DFT results

- VTi3ZrN5 (space group I4mm, no. 107), (110) face, t_film = 4.3 Å: r2SCAN magnetic moment 0.2 μ_B/atom
- BiSb3Se3Te3 (space group Cm, no. 8), atomically thin sheet, layer number N = 1: PBE+D3(BJ) cleavage energy 0.4 J m-2
- ordered RbCl0.5Br0.5 (space group P4/mmm, no. 123): PBE unit-cell parameter a 4.856 Å, lattice parameter c 6.868 Å, mass density 2.935 g/cc, average distance from each atom to its closest neighbor 3.434 Å, mean bond length at the Rb site for 6-fold coordination 3.434 Å
- WGe2 (space group I4/mmm, no. 139), (001) face, t_film = 12.4 Å: rVV10 (remark: doubtful: it includes the strain energy of another functional's geometry) γ_surf 1.5 J m-2